Q: What does rVV10 give for C14H8S2 (P21/c) (at 2 GPa)?
A: The average electron effective mass is 1.71 m₀.

Q: What does DFT (PBEsol) give for Ga2 O2 Ti5 Zr1 (Amm2, no. 38)?
A: The volume is 13.7 Å^3/atom.

Q: What does DFT-LDA give for hexagonal niobium diboride (+2.4% biaxial strain in the (10-10) plane)?
A: The average DOS within approximately ±0.2 eV of the Fermi level is 0.356 states/eV per atom, the average band velocity magnitude at E_F is 7.939 10⁵ m/s, the strain energy per atom is 21.01 meV/atom and the ⟨σ_∥⟩ (tension positive) is 14.95 GPa.

Task: estimate the DFT (PBEsol) result for L10 CoNi (P4/mmm) (started as Cmmm).
Answer: average DOS within approximately ±0.2 eV of the Fermi level 1.118 states/eV per atom, average band velocity magnitude at E_F 3.314 10⁵ m/s, spin polarization ratio near the Fermi energy -73.02 %, largest single-site spin moment (m_max) 1.671 μ_B and relative energy E_rel (reference: P4/mmm structure) -0.09 meV/atom
When CoNi (Fm-3m) is measured, the ordered moment is 1.8 μB (for Co, neutron diffraction).

Task: estimate the TPSS result for Mg2 Pb2 Se5 Sn1 (I4mm, no. 107).
Answer: calculated E_gap 0.63 eV

Task: estimate the HSE06+D3 result for carbon diselenide (P42/mnm, no. 136).
Answer: calculated E_gap 3.28 eV

Task: estimate the PET-OMat-S (machine-learned potential) result for Fe3 Ni5 (R-3m, no. 166) (-1.6% biaxial strain in the (0001) plane).
Answer: volume 10.8 Å^3/atom

Q: What does DFT (r2SCAN) give for K1 Rb1 Se5 (Cm, no. 8)?
A: The hole effective mass m_h* harmonically averaged over directions is 0.504 m₀.

Q: What does DFT (PBEsol) give for Cd3 Hg2 S1 Te4 (R3m, no. 160)?
A: The bulk modulus B_0 is 44 GPa.

Q: What does DFT (r2SCAN) give for Mo1 O8 Sr1 V2 (C2/m, no. 12) (-1.5% biaxial strain in the (010) plane)?
A: The volume is 14.8 Å^3/atom.

Q: What does OFR2 give for Fe1 Nb2 Zn1 (P4/mmm, no. 123)?
A: The volume is 14.7 Å^3/atom.

Q: What does hybrid DFT (HSE06) give for Sn1 Zr2 (P63/mmc, no. 194) (on the lattice of Ti2Sn)?
A: The G_Hill is 110.1 GPa, the Hill Young's modulus E_H is 286.6 GPa, the elastic tensor component C11 is 422.7 GPa, the elastic tensor component C12 is 205.9 GPa, the elastic tensor component C13 is 118.6 GPa and the elastic tensor component C33 is 439.1 GPa.

Task: estimate the DFT (r2SCAN) result for Ge2 Nb1 O8 Zr1 (P-42m, no. 111).
Answer: calculated E_gap 0.00 eV

Task: estimate the MACE-MPA-0 (machine-learned potential) result for Ca2 Cu3 Ga4 Ni1 (P-4m2, no. 115).
Answer: volume 17.8 Å^3/atom

Q: What does DFT (r2SCAN) give for ordered Mg0.75Cd0.25O (R-3m, no. 166)?
A: The mass density is 5.066 g/cm³, the ⟨d_NN⟩ is 2.141 angstrom, the lattice parameter a is 3.049 angstrom, the lattice parameter c is 60.90 angstrom and the average distance from the Cd site to its 6 nearest neighbors is 2.328 angstrom.

Task: estimate the MACE-MPA-0 (machine-learned potential) result for Cd1 Ce1 O1 P1 (R-3m, no. 166).
Answer: lowest zone-center optical phonon frequency (negative if imaginary) 60.74 1/cm